First-principles data

SrCa$_{2}$MgSn$_{2}$ (Pmn2$_{1}$) by PBE → ΔE$_{f}$ -0.50 eV per atom